Computed values

## wurtzite GaN, defect pair of substitutional Fe on the Ga site and a N interstitial, charge 0, spin 2, about Cs symmetry, nucleus: Fe with 5 N at 1.77 to 2.06 Å, part of the defect and with the most spin
r2SCAN on HSE06 geometries results
atomic spin population (Voronoi partitioning): 3.257 electrons

## gaseous InMe2(OPh), name: dimethyl(phenoxo)indium
binary-encounter-Bethe (BEB) theory on G0W0 levels//ωB97X-D3(BJ) results
remark: this method missed its lab check
maximum total EI cross section: 27.2 Å²

## InGaZnO4 quenched into the amorphous state at 270 K ps⁻¹, O atom (bonded to 3 In and 1 Zn; 3.14 Å from the defect) at an O vacancy with one H 3.0 Å away (charge -1; as H on metal; the missing O was bonded to 1 In, 1 Ga and 1 Zn; the metals nearest to the vacant site are Zn at 1.6 Å, In at 2.0 Å, Ga at 2.5 Å, Zn at 3.1 Å and Zn at 3.5 Å)
DFT-r2SCAN results
remark: such values missed their lab check; a learned potential made the glass; it may ionize in a larger cell; metals trap two of the electrons, and in HSE06 such forms are almost never as stable as charge +1; includes a lasting rearrangement of the glass
C_Q(¹⁷O): 1.29 MHz
quadrupolar asymmetry: 0.18

## gas-phase ligand exchange Mo((CH3)3CN)2Cl2 + AlH3 → MoH((CH3)3CN)2Cl + AlH2Cl
r2SCAN-D4//ωB97X-D3(BJ) results
remark: not checked against measurements
relative enthalpy ΔH of the singlet TS in step 2 of 2 at 298 K (separated reactants as zero): -101.9 kJ mol⁻¹

## one rhenium atom on an unsupported 1H-WS2 monolayer with two neighbouring sulfur vacancies on the upper side, at the transition state for passing through
r2SCAN+rVV10 results
sheet distortion energy (E_dist): 5.85 eV

## W2C (space group P-31m), dissolved Zr, rich limits set by the pure elements or spontaneous vacancies, ignoring other compounds
DFT-r2SCAN results
remark: this method missed its lab check
equilibrium activation energy Q for diffusion via W vacancies in the W-rich limit, measured from its lowest-energy site: 4.44 eV
equilibrium Ea for W-vacancy-assisted diffusion from the ground-state site, C-rich: 4.40 eV

## β-ZrF4(100) with one added ZrF4 unit, reaction Zr(NH2)3* + F* + NH3(g) → Zr(NH2)4* + HF(g) at the added Zr atom (originally bonded to 6 F), 1.54 nm² cell
RPBE//r2SCAN+rVV10 results
remark: not checked against measurements; a state may be metastable
energy change on ligand uptake: 1.44 eV

## dissociation of adsorbed AlI3 into adsorbed AlI2 and I on CH2CHCH2-precovered Al/Co-terminated CoAl(110) (3.3 CH2CHCH2/nm²), 0.91 nm² cell
harmonic transition-state theory on rev-vdW-DF2 results
remark: this method missed its lab check on clean surfaces' barriers; the barrier may be too high, as the path starts above the reactants' lowest state; the saddle has no imaginary mode on a rigid slab; may be too fast, as any rise to the separated fragments isn't counted
log10 of the rate constant of the forward reaction in s⁻¹ at 200 °C: -2.3
log10 of the rate constant of the forward reaction in s⁻¹ at 300 °C: 0.1
log10 of the rate constant of the forward reaction in s⁻¹ at 400 °C: 1.9
base-10 logarithm of the reaction probability per incident gas molecule at 300 °C, if not blocked by the layer: -0.5

## the gas-phase dissociative ionization e⁻ + AlCl2(SMe) → AlCl2 + SMe⁺ (rearranged) + 2 e⁻
B2GP-PLYP-D3(BJ)//ωB97X-D3(BJ) results
remark: not checked against measurements
Eth (thermochemical, 0 K): 11.65 eV

## silicon nitride wet-etch step in which H2O cleaves the Si-N bond of the model cluster Si(NH2)2(OH)-NHSiH3 in aqueous solution, 2 further explicit waters, in pure water, associative path
DLPNO-CCSD(T)/CBS//B3LYP-D4 plus ωB97M-V/SMD solvation results
remark: this method missed its lab check
Gibbs free energy of association of the separated reactants into the reactant complex at 25 °C: 17.5 kJ mol⁻¹
ΔG(separated reactants → TS1) for Si-O formation with 2 H transfers at 25 °C: 74.3 kJ mol⁻¹
ΔG of the first intermediate (adduct) vs. separated reactants at 25 °C: -1.5 kJ mol⁻¹
relative Gibbs energy of TS2 (hydrogen transfer, 25 °C, separated reactants as zero): 44.7 kJ mol⁻¹
Gibbs free energy change from the separated reactants to the second intermediate, an adduct, at 25 °C: 45.2 kJ mol⁻¹
Gibbs free energy of the third intermediate (adduct) relative to the separated reactants at 25 °C: 23.7 kJ mol⁻¹

## O dangling bond (backed by one Al and one H) with F in place of the O near the interface of amorphous Al2O3 on monolayer WSe2, 1.9 Å into the amorphous Al2O3 from interface 2
HSE06+D3(BJ) results
remark: one site in one model; includes a wider rearrangement of the stack; not checked against measurements
passivation reaction energy (negative if exothermic) exchanging atoms with F2 molecules and O2 molecules (Fermi level at mid-gap of monolayer WSe2): -1.64 eV

## O-site N in amorphous In-Zn mixed oxide ([In]:[Zn] = 1:2), at an O site originally bonded to Zn at 2.00 Å, In at 2.08 Å, Zn at 2.09 Å, In at 2.09 Å, Fermi level at the conduction band minimum, against ½N2 and ½O2
DFT-r2SCAN results
remark: a learned potential made the glass; not checked against measurements, and a related check on crystals missed; one site in one model; may include the glass's own relaxation; a lower form of another sort isn't counted
formation energy in charge state -1: 4.30 eV

## an adatom of F on free-standing monolayer MoS2 (2H) under 4% biaxial tension
dielectric-dependent range-separated hybrid r2SCAN results
remark: a shallow level, mostly set by the cell's size; such values missed their lab check
(1+/0) defect level above the top of the valence band: 1.01 eV
(1+/0) defect level below the bottom of the conduction band: 0.75 eV
vacuum-referenced (+1/0) charge transition level: -5.36 eV

## 2-atom Bi cluster supported on H-covered Ru(0001) (one full layer of H, all in fcc hollows), lowest form found, unreacted with the surface
RPBE results
remark: the same calculation in r2SCAN+rVV10 missed its lab check; includes the adatoms' reaction with the surface's H
energy released per atom when isolated adatoms aggregate into the cluster (positive if exothermic): -0.06 eV
energy to remove one atom from the cluster as an isolated adatom: -0.13 eV

## Ru2Al3 (space group I4/mmm), dissolved Sb, rich limits set by the pure elements or spontaneous vacancies, ignoring other compounds
RPBE on r2SCAN geometries results
remark: the same calculation in r2SCAN missed its lab check; this route is in doubt
equilibrium activation energy Q for diffusion via Ru vacancies in the Ru-rich limit, measured from its lowest-energy site: 8.05 eV
equilibrium Ea for Al-vacancy-assisted diffusion from the ground-state site, Ru-rich: 2.63 eV
equilibrium Ea for Ru-vacancy-assisted diffusion from the ground-state site, Al-rich: 3.57 eV
equilibrium activation energy Q for diffusion via Al vacancies in the Al-rich limit, measured from its lowest-energy site: 3.75 eV

## SrZrO3 (perovskite, 8 f.u.) with 1 Zn-for-Zr and 2 Nb-for-Zr substitutions, lowest arrangement found, stress-free, space group P-1, pseudocubic axes a ≤ b ≤ c
DFT (LDA) results
remark: not checked against measurements
cell parameter a: 4.011 Å
cell length b: 4.016 Å
c lattice parameter: 4.026 Å
Vf.u.: 64.84 Å^3
average cation–anion–cation bond angle between linked octahedra: 156.3 deg
maximum angular distortion of the unit cell from 90°: 0.4 deg

## protolytic elimination of HCl from VCl4 + H2O2 to form V(OOH)Cl3 in the gas phase
ωB97M-V//ωB97X-D3(BJ) results
remark: this method missed its lab check on transition metals' reaction enthalpies
H(products) − H(reactants) at 298 K: -22.0 kJ mol⁻¹
Gibbs free energy of reaction at 100 °C and 1 bar: -19.3 kJ mol⁻¹
Gibbs free energy of reaction at 200 °C and 1 bar: -18.9 kJ mol⁻¹
Gibbs free energy of reaction at 300 °C and 1 bar: -18.8 kJ mol⁻¹
Gibbs free energy of reaction at 400 °C and 1 bar: -18.8 kJ mol⁻¹

## short-circuited W(110)/Hf0.5Zr0.5O2(001)/W(110) capacitor with a polar Pca2_1 film, 8 cation planes thick, ordered alloy, bcc W strained to fit the film, abrupt single-domain model, polarization counted from cubic fluorite, with Pt in place of the metal of the electrode's first plane at its top interface, polarized toward the top interface
LDA on r2SCAN+rVV10 geometries results
remark: the same calculation in HSE06 missed its lab check; an electrode reconstructed
n-type Schottky barrier with polarisation pointing away from the interface: 1.43 eV
Schottky barrier for electrons ΦBn (P toward the contact): 2.72 eV
hole barrier height for polarization directed away from the interface: 2.62 eV
depth of the valence-band maximum below the electrode Fermi level (P toward the interface): 1.32 eV

## Si-O hydrolysis step in acidic wet etching of SiO2 (modeled by the SiF3-OSi(OH)3 cluster) with aqueous H3O⁺, 1 further explicit water, etchant at 1 mol/L, associative path
ωB97M-V/SMD//B3LYP-D4 results
remark: this method missed its lab check; a lower path may exist; with so few waters the barrier may be far off
gas-phase ΔEel part of the activation Gibbs energy at 25 °C: 56.4 kJ mol⁻¹
implicit solvation term in ΔG‡ (25 °C): -13.0 kJ mol⁻¹
ZPE part of the Gibbs barrier (25 °C): 9.6 kJ mol⁻¹
thermal enthalpy part of the Gibbs energy barrier at 25 °C: -3.3 kJ mol⁻¹
entropic barrier −TΔS‡ at 25 °C: 53.6 kJ mol⁻¹

## AlAs (space group F-43m), recoiling Al atom, bonded to 4 As, 144-atom cell at 0 K, kicked about 3° off [111], 3° from pointing at a bonded neighbour, on a line that passes 0.1 Å from the As atom 2.5 Å ahead
r2SCAN molecular dynamics results
peak kinetic energy of any non-PKA atom (20.6 eV recoil): 12.8 eV
peak kinetic energy of any non-PKA atom (22.6 eV recoil): 14.2 eV
peak kinetic energy of any non-PKA atom (24.8 eV recoil): 15.8 eV

## the reaction Mo(CH2CHCHCH2)3* → Mo(CH2CHCHCH2)2(CH2CHCCH2)* + H* on Mo(110) precovered with 1.7 CH2CHCHCH2 per nm², 1.75 nm² cell
harmonic transition-state theory on optB88-vdW//rev-vdW-DF2 results
remark: the same calculation in rev-vdW-DF2 missed its lab check on clean surfaces' barriers; any barrier to entering the layer is left out; may be too fast, as any rise to the separated fragments isn't counted
base-10 logarithm of the reaction probability per incident gas molecule at 300 °C, if not blocked by the layer: 0.0

## SiH2I2* → SiH2I* + I* on the Si-terminated CoSi2(111) surface with 1.8 PF3/nm² preadsorbed, 1.12 nm² cell
harmonic transition-state theory on r2SCAN+rVV10//rev-vdW-DF2 results
remark: the same calculation in rev-vdW-DF2 missed its lab check on clean surfaces' barriers; any barrier to entering the layer is left out
base-10 logarithm of the reaction probability per incident gas molecule at 300 °C, if not blocked by the layer: -4.2

## perovskite CaTiO3 with 1 Bi for Ca and 1 K for Ca in 8 formula units, lowest arrangement found, stress-free, space group Pm, pseudocubic axes a ≤ b ≤ c
DFT-PBEsol results
remark: the same calculation in r2SCAN+rVV10 missed its lab check; the perovskite cell's tilts and polarity may come from its cation order; functionals give different space groups; the cell is polar, so this may be a frozen ferroelectric's response
wavenumber of the soft transverse optical phonon polarised along a: 44 1/cm
b-axis soft-mode frequency: 52 1/cm
soft-mode frequency along the c axis: 52 1/cm
ratio of the soft-mode dielectric strength to the ionic permittivity along a: 0.30
soft-mode fraction of the ionic dielectric constant along b: 0.76
c-axis soft-mode contribution normalized to the c-axis ionic dielectric constant: 0.11

## amorphous GaZnO_x (Ga/Zn = 1/5), Zn atom (bonded to 4 O; 3.20 Å from the defect) at interstitial H (charge -1; as H on metal; nearest metals Zn at 1.7 Å, Zn at 1.8 Å, Zn at 2.9 Å, Zn at 3.0 Å and Ga at 3.1 Å)
HSE06 on r2SCAN geometries results
remark: such values missed their lab check; a learned potential made the glass; usually not the lowest form at this charge
⁶⁷Zn C_Q: -28.7 MHz

## wurtzite AlN (space group P63mc), Ti on Al's site next to interstitial H, net spin 0 μB at charge +2 and 1 μB at charge +1, in a metastable form at charge +2
HSE06 + one-dimensional multiphonon theory results
remark: one charge is never the lowest (negative U); the pair isn't bound at some charges; from an extrapolated curve; other routes probably dominate; depends on where the coupling is taken; such values missed their lab check badly, and real capture can be far faster
electron-capture cross section of the +2 charge state at 300 K, direct multiphonon process: 4.5e-22 cm²
electron-capture cross section of the +2 charge state at 150 K, direct multiphonon process: 3.7e-22 cm²
electron-capture cross section of the +2 charge state at 450 K, direct multiphonon process: 1.4e-21 cm²
electron capture coefficient Cn at 300 K by direct multiphonon capture, initial charge state +2: 9.6e-15 cm³/s
Eσ for electron capture near 300 K, initial charge state q = +2: 0.04 eV

## reaction CoCp2* → Co(cyclo[CCHCHCHCH])(Cp)* + H* on Co/Si-terminated CoSi(100) precovered with 10.2 H per nm², 1.56 nm² cell
optB88-vdW//rev-vdW-DF2 results
remark: the same calculation in rev-vdW-DF2 missed its lab check on clean surfaces' barriers; includes a transfer of charge that depends on the cell, and is probably overstated
reaction barrier measured from the adsorbed reactant: 0.60 eV

## amorphous HfO2 with 6.7 OH per nm², then modified (OH replaced by F: 6.7 per nm²), recoil ejection of HfF4 from the surface, kick along the outward normal to the group HfF4 as a whole with ligands that it shared with its neighbours, which has 2 Hf-O and 3 F-Hf bonds to the surface and whose Hf lies 1.90 Å below the highest atom, 1.19 nm² cell at 0 K
RPBE on r2SCAN geometries results
remark: not checked against measurements; a learned potential made the glass
rigid separation energy of neutral HfF4 from the surface (no atoms relaxed): 10.24 eV

## product complex (PC) for Ta(CH3O)5 + HCOOH → Ta(CH3O)4(HCOO) + CH3OH (protolysis, gas phase), singlet
ωB97X-D3(BJ) results
relative entropy at 298 K and 1 bar (vs. separated reactants): -184.3 J/(mol K)
Hirshfeld fragment charge (first reactant): 0.15 e

## clean Pt(111) single-crystal surface, ordered monolayer of the thiol C11H24OS (R-SH → RS* + ½ H2, R = 11-hydroxyundecyl), 4.28 molecules per nm², 2 per cell
optB88-vdW on rev-vdW-DF2 geometries results
remark: this kind of calculation missed its lab check; such changes were mostly too negative; noisy by about 0.05 eV
Φ_coated − Φ_uncoated: -2.19 eV

## model 2 of an amorphous SiO2 film on amorphous InGaZnO4, Ga atom (bonded to 3 O at 1.78 to 1.83 Å and 1 Cl at 2.26 Å; bonded to the added Cl; 6.3 Å into the amorphous InGaZnO4 from the interface) at an O vacancy with added Cl (charge +1; 6.4 Å into the amorphous InGaZnO4 from the interface) in a stack
r2SCAN ΔSCF on HSE06 geometries results
remark: atoms' shifts narrowly missed their lab check; one small model of the interface; includes a wider rearrangement of the stack
Ga 2p BE shift vs. the same atom without the defect: 0.28 eV

## (Sr, W)-codoped t-HfO2 (P42/nmc) with dopants on 3.12% and 3.12% of cation sites, respectively, stress-free, one quasi-random Hf30SrWO64 cell
DFT-PBEsol results
remark: the same calculation in r2SCAN+rVV10 missed its lab check; the tetragonal cell is distorted, and is tetragonal only on average; linear only in small fields
mean static k value at fixed strain: 37.8
smallest principal component of the clamped static dielectric tensor: 21.8
intermediate principal value of the clamped static dielectric tensor: 41.9
largest principal static εr at constant strain: 49.7

## (Y, Mo) co-doped monoclinic HfO2 (P21/c) with 6.25% Y and 3.12% Mo on the cation sites, stress-free, one quasi-random Hf29Y2MoO64 cell
DFT-PBEsol results
remark: not checked against measurements
energy relative to the polar o-phase (Pca2_1): -52.0 meV per formula unit